r²SCAN predicts that an In atom (bonded to 5 O; 3.57 Å from the defect) at an O vacancy (charge 0; the missing O was bonded to 3 In; nearest metals In at 1.7 Å, In at 1.9 Å, In at 2.0 Å, In at 3.6 Å and Zn at 3.7 Å) in non-crystalline In–Ga–Zn oxide with [In]:[Ga]:[Zn] = 3:1:1 (remark: not checked against measurements; a learned potential made the glass; with the core hole its sign may differ) has an initial-state indium 1s core-electron binding energy minus its mean value in the film without defects of -0.12 eV and an initial-state In 1s core-level binding energy shift relative to the same atom in the defect-free structure of -0.04 eV. HSE06-D3(BJ)//r²SCAN+rVV10 with a ωB97M-V cluster correction predicts that the reaction O-H* + O-Y(MeCp)2* → (O)2Y(MeCp)* + MeCpH (later ligand exchange; following O-H* + Y(MeCp)3 → O-Y(MeCp)2* + MeCpH; the grafted Y is bonded to one O and one OH of the surface) on a-SiO2 slab with a surface OH concentration of 4.1 per nm² (simulation box cross-sectional area: 1.45 nm2) (remark: r2SCAN+rVV10 missed its lab check on barriers; one patch of a glass that a learned potential made) has an E_a as the largest rise from a minimum to a saddle point of 0.95 eV and a transition-state energy relative to the adsorbed products of 0.88 eV. HSE06 ΔSCF on r²SCAN+rVV10 geometries gives an N atom (in C2H6N; bonded to 2 C, and to Ge of the surface) of the adsorbed product of the step SiH(NMe2)3 → SiH(NMe2)2* + NMe2* on clean Ge(100)-p(2×2) with buckled dimers (coverage 0.78 × 10¹⁴ cm⁻²) (remark: not checked against measurements; the product may have lower forms) a ΔBE(N 1s) vs. N bonded to 2 C and Si in SiH(NMe2)3(g) of -1.35 eV. PBEsol + non-self-consistent spin-orbit coupling on rescaled r²SCAN geometries predicts that a suspended (111)-oriented film, 3.11 nm in thickness, of Ir [Fm-3m, #225] (14-atomic-layer slab, ordered F adsorption on the top side at a coverage of 7.8 × 10¹⁴ atoms/cm²) has a DOS at E_F per conductor atom of 1.01 states/(eV atom).